Calculated properties

| Formula | Space group | System | experiment | Theory | Result |
|---|---|---|---|---|---|
| cubic perovskite GaLaO3 | - | - | - | r2SCANh | strong-absorption onset (α = 10 μm⁻¹) 5.433 eV; reflectance (589 nm) 13.00 %; refractive index at 589 nm 2.128; extinction coefficient κ (λ = 589 nm) 0.000; refractive index at 193 nm 2.709; extinction coefficient κ (λ = 193 nm) 0.932 |
| AlO3Ti | #160 | - | - | HSE06 | strong-absorption onset (α = 10 μm⁻¹) 5.103 eV; reflectance (589 nm) 11.29 %; refractive index at 589 nm 2.012; extinction coefficient κ (λ = 589 nm) 0.000; refractive index at 193 nm 2.346; extinction coefficient κ (λ = 193 nm) 0.772 |
| Al2PSb | #122 | - | - | DD-PBE0 | strong-absorption onset (α = 10 μm⁻¹) 2.810 eV; reflectance (589 nm) 29.43 %; refractive index at 589 nm 3.366; extinction coefficient κ (λ = 589 nm) 0.125; refractive index at 193 nm 1.327; extinction coefficient κ (λ = 193 nm) 2.599 |
| Ag3PO4 | P-43n | - | refractive index 1.975 (cubic H2_1, at 589 nm) | PBEsol | strong-absorption onset (α = 10 μm⁻¹) 3.638 eV; reflectance (589 nm) 15.46 %; refractive index at 589 nm 2.277; extinction coefficient κ (λ = 589 nm) 0.186; refractive index at 193 nm 1.817; extinction coefficient κ (λ = 193 nm) 0.986 |
| MgAl2SnO6 | P-3m1 | at 1.5 GPa | - | SCAN+rVV10 | strong-absorption onset (α = 10 μm⁻¹) 5.389 eV; reflectance (589 nm) 8.894 %; refractive index at 589 nm 1.842; extinction coefficient κ (λ = 589 nm) 0.103; refractive index at 193 nm 1.983; extinction coefficient κ (λ = 193 nm) 0.313 |
| HfLa4O10Zr | #38 | - | - | HSE06 | strong-absorption onset (α = 10 μm⁻¹) 6.228 eV; reflectance (589 nm) 9.963 %; refractive index at 589 nm 1.922; extinction coefficient κ (λ = 589 nm) 0.000; refractive index at 193 nm 2.663; extinction coefficient κ (λ = 193 nm) 0.245 |
| GaNOZn | #29 | - | - | AK13 | strong-absorption onset (α = 10 μm⁻¹) 3.893 eV; refractive index at 589 nm 2.175; refractive index at 193 nm 2.423; extinction coefficient κ (λ = 193 nm) 0.614 |
| CoH6Rb3 | #225 | - | - | optB86b-vdW | strong-absorption onset (α = 10 μm⁻¹) 3.841 eV; reflectance (589 nm) 12.41 %; refractive index at 589 nm 2.088; extinction coefficient κ (λ = 589 nm) 0.001; refractive index at 193 nm 1.440; extinction coefficient κ (λ = 193 nm) 0.844 |